Computed values

r2SCAN meta-GGA predicts that a self-trapped hole in Cu4SiP8 in I41/a (remark: no self-trapped carrier was found) has a trapping energy of 0.00 eV.

r2SCAN meta-GGA gives electron self-trapping in hexagonal scandium oxysulphide (Sc₂O₂S) in P6₃/mmc (remark: no self-trapped carrier was found) a trapping energy of 0.00 eV.